Simulation summary

When Mg4Zn3 in R-3 is calculated with HSE, the DOS within ~0.4 eV of E_F is 0.282 states/eV per atom. When LaPt2Zn2 in I4/mmm is calculated with vdW-DF3-opt1, the DOS within ~0.4 eV of E_F is 0.454 states/eV per atom. When HfZrSnN in P-6m2 is calculated with rev-vdW-DF2, the DOS within ~0.4 eV of E_F is 0.441 states/eV per atom. We ran HSEsol on MgLaCu2Si2 in C2/m and found that its DOS within ~0.4 eV of E_F is 0.294 states/eV per atom. When a Hg-on-Al substitution (HgAl) (site 3 of 8) in Ti2TaMoAl8 in Pmm2 (1/16 substitution) is calculated with HSE, the DOS within ~0.4 eV of E_F is 0.376 states/eV per atom. When delta-WN in P-6m2 is calculated with HSE, the DOS within ~0.4 eV of E_F is 0.437 states/eV per atom. We ran LDA on the neutral Te vacancy (VTe) (site 4 of 4) in InSb4Te7 in P-3m1 (36 atoms per supercell) and found that its DOS within ~0.4 eV of E_F is 0.307 states/eV per atom. When neutral antisite As on the Zn sublattice (AsZn) in LaAuZnAs2 in P3m1 (45 atoms per supercell) is calculated with r2SCAN+SOC, the DOS within ~0.4 eV of E_F is 0.162 states/eV per atom. When a neutral In vacancy (10-fold site) in AgIn3 in Pm-3m (24-atom cell) is calculated with r²SCAN (remark: doubtful), the DOS within ~0.4 eV of E_F is 0.381 states/eV per atom. We ran rMS-RPBEl on Re substituting for Ni in NiSi2 in Fm-3m (1 in 8) and found that its DOS within ~0.4 eV of E_F is 0.271 states/eV per atom. When Sc4As3Se in Cmmm is calculated with HISS, the DOS within ~0.4 eV of E_F is 0.201 states/eV per atom. When the neutral Fe vacancy (VFe) (site 1 of 2) in Fe3Co8Ga5 in R-3m (48 atoms per supercell) is calculated with r²SCAN, the DOS within ~0.4 eV of E_F is 0.621 states/eV per atom, the spin polarization ratio near the Fermi energy is -31.18 %, the total magnetic moment per cell is 46.6 Bohr magnetons and the largest single-site spin moment (m_max) is 2.986 Bohr magnetons. We ran LDA on Nb substituting for In in Pd3In in Pm-3m (1 in 8) and found that its DOS within ~0.4 eV of E_F is 0.624 states/eV per atom. When P substituting for Se in Pd3Se2 in R3 (1 in 14) is calculated with GGA-PBEsol, the DOS within ~0.4 eV of E_F is 0.397 states/eV per atom. We ran LAK on a neutral native Ta interstitial (Ta(i)) in TaMoSSe3 in P3m1 (48 atoms per supercell) and found that its DOS within ~0.4 eV of E_F is 0.316 states/eV per atom. We ran HSE on Co6PdNi in P3m1 (remark: doubtful: the cell isn't fully relaxed) and found that its DOS within ~0.4 eV of E_F is 0.393 states/eV per atom, its spin polarization ratio near the Fermi energy is -41.46 % and its largest single-site spin moment (m_max) is 2.228 Bohr magnetons.